DFT-PBEsol predicts that Vac_Fr⁰ in NbK₂FrO₄ (space group I4̄2m, no. 121) (relative to the pure elements, supercell of 32 atoms) has a defect formation energy of 3.93 eV. vdW-DF-C09 gives Vac_Ni⁰ in Ni₂Pt₃Y (space group P6/mmm, no. 191) (relative to the pure elements, supercell of 36 atoms) (remark: doubtful: it includes the strain energy of another functional's geometry) a defect formation energy of 1.16 eV. DFT-PBEsol predicts that Oᵢ⁰ in Co₁₄FeGe (space group P4/mmm, no. 123) (relative to the pure elements, supercell of 32 atoms) has a defect formation energy of 0.38 eV. DFT-r2SCAN predicts that Vac_Sr⁰ in SnNiSrGe₂ (space group I4mm, no. 107) (relative to the pure elements, supercell of 25 atoms) has a defect formation energy of 2.93 eV. DFT (LDA) gives a neutral Tl vacancy in TlGeI3 (space group Pnma) (40-atom cell, from the pure elements) (remark: doubtful: it includes the strain energy of another functional's geometry) a defect formation energy of 1.69 eV. DFT-HSE06 gives Vac_O⁰ (4-fold site) in CaH₂O₂ (space group P2₁/c, no. 14) (relative to the pure elements, supercell of 40 atoms) a defect formation energy of 3.96 eV. DFT-r2SCAN gives Vac_Pb⁰ in Pb₂SeTe (space group I4₁/amd, no. 141) (relative to the pure elements, supercell of 32 atoms) (remark: doubtful) a defect formation energy of 2.22 eV. PET-MAD-S 1.6 (machine-learned potential) predicts that Vac_Pd⁰ in Pd₁₂Mo (space group Im3̄, no. 204) (26-atom supercell, Pd-rich conditions) has a defect formation energy of 1.52 eV. DFT-PBEsol predicts that Pᵢ⁰ in In₃P₂Sb (space group P3m1, no. 156) (relative to the pure elements, supercell of 48 atoms) has a defect formation energy of 2.22 eV. DFT-r2SCAN gives Bᵢ⁰ in MoNb₂Ta₅C₈ (space group C2/m, no. 12) (relative to the pure elements, supercell of 32 atoms) a defect formation energy of 2.93 eV. SevenNet-l3i5 (machine-learned potential) gives a neutral O vacancy (next to 1 Al, 1 In and 2 Mg) in MgInAlO4 (space group Cm) (28-atom cell, from the pure elements) a defect formation energy of 4.54 eV. DFT (LDA) predicts that a neutral N vacancy (site 1 of 6) in InAl2B3N6 (space group Cm) (36-atom cell, from the pure elements) (remark: doubtful: it includes the strain energy of another functional's geometry) has a defect formation energy of 4.34 eV. optB88-vdW predicts that Vac_N⁰ (next to 2 Sc and 4 Y) in InSc₃Y₂N₆ (space group P2/m, no. 10) (relative to the pure elements, supercell of 24 atoms) (remark: doubtful: it includes the strain energy of another functional's geometry) has a defect formation energy of 4.25 eV. PET-MAD-S 1.6+D3(BJ) (machine-learned potential) predicts that P_Ga⁰ in GaInB₂P₄ (space group Amm2, no. 38) (relative to the pure elements, supercell of 32 atoms) has a defect formation energy of 2.18 eV. PET-MAD-S 1.6 (machine-learned potential) predicts that Vac_Ca⁰ in Ga₇Ca₂Ge (space group P4̄m2, no. 115) (relative to the pure elements, supercell of 30 atoms) has a defect formation energy of 2.13 eV. DFT-HSE06 gives Vac_Si⁰ (10-fold site) in Ni₂TaTiSi₂ (space group Amm2, no. 38) (relative to the pure elements, supercell of 24 atoms) (remark: doubtful: it includes the strain energy of another functional's geometry) a defect formation energy of 2.26 eV.